Computed values

With rev-vdW-DF2, we obtain for MoO₂Br₂* → MoO₂Br* + Br* on Mo(110) precovered with 3.6 C₂H₅/nm² (cell cross-section 1.12 nm^2) (remark: the saddle has no imaginary mode on a rigid slab; the layer rearranges into a higher form than its reference, and a lower one may exist) a transition-state Mo–Br bond length for the bond being broken of 3.94 Å and a net Bader charge of the adsorbate at the transition state of -2.22 e.
Calculations on the reaction MoO2Br2* + SiCl3* → MoO2Br* + SiBrCl3* on Mo/Si-terminated tetragonal MoSi2(110) with rev-vdW-DF2 yield a transition-state Mo–Br bond length for the bond being broken of 3.41 Å, a forming Br-Si bond distance at the TS of 3.35 Å, an imaginary frequency of the transition state (magnitude, rigid slab) of 61 1/cm, a net Bader charge of the adsorbate at the transition state of -1.97 e and a ZPVE correction to the forward barrier height of -0.02 eV.